{"compound": "ordered SnS0.8Te0.2", "space_group": "I4/m", "method": "LDA", "formation enthalpy [eV per atom]": -0.40}
{"compound": "Hg4S2SeTe", "space_group": "P3m1", "method": "MACE-MPA-0 (machine-learned potential)", "lowest optical phonon frequency at Γ (imaginary shown as negative) [cm-1]": 18.33}